Simulation summary

At the HSE06 ΔSCF on r2SCAN+rVV10 geometries level, a surface Hf atom (bonded to 7 O and F; 5.5 Å below the adsorbate-free surface's top heavy atom) beside intact adsorbed InMe3 on fluorinated (-111) surface of monoclinic HfO2 with 18.3 F atoms per nm² (coverage 0.76 per nm²) (remark: its lab check passed, but had no case like this; the surface is metastable, as it has a lower form; partly dissociated, with a bond stretched by over 18%; at best metastable, as a reacted form is lower; a bond of the surface opens; less sure for a transition metal in a compound) shows a XPS chemical shift of Hf 4f7/2 from the substrate component of 0.05 eV.